DFT results

formula; system; method; remark; result
gas-phase dissociation Ti(NMe2)(OH) → Ti(OH) + NMe2; -; B2GP-PLYP-D3(BJ)//ωB97X-D3(BJ); "not checked against measurements; a ground state's spin is unsure"; energy required to break the bond at T = 0 K 3.70 eV
[Cu(H2O)6]²⁺ + CH2N5⁻ = [Cu(CH2N5)(H2O)5]⁺ + H2O (aqueous); ligand, in any protonation state: 5-aminotetrazolate; r2SCAN-D4/SMD//B3LYP-D4 with no outer waters; "the same calculation in ωB97M-V/SMD missed its lab check; the method's mean absolute error on like measurements is 8.8 log units"; log10 of the complex formation constant at 25 °C 9.9